Computed values

- Cs3Ce3ThTe8 (R-3m): r²SCAN+rVV10 average Bader volume of Cs 41.0 Å^3, average Bader volume of Ce 23.1 Å^3, average Bader volume of Th 24.3 Å^3, average Bader volume of Te 51.9 Å^3